First-principles data

MnPBr (Pca21)
functional: PET-OMat-S (machine-learned potential)
remark: not the ground state
polycrystalline shear modulus in the Voigt-Reuss-Hill approximation: 41.59 GPa
Hill-averaged Young's modulus: 106.7 GPa
Poisson's ratio (Voigt–Reuss–Hill average): 0.282
aggregate compressional wave velocity V_P: 4.991 km/s
transverse wave speed c_T in a polycrystalline solid: 2.748 km/s
Debye temperature from elastic wave velocities: 357.0 K

AlZn3 (P63/mmc)
functional: SevenNet-0 (machine-learned potential)
polycrystalline shear modulus in the Voigt-Reuss-Hill approximation: 12.47 GPa
Hill-averaged Young's modulus: 34.91 GPa
elastic stiffness constant C11: 113.0 GPa
elastic stiffness constant C12: 67.57 GPa
elastic stiffness constant C13: 53.37 GPa
elastic stiffness constant C33: 48.25 GPa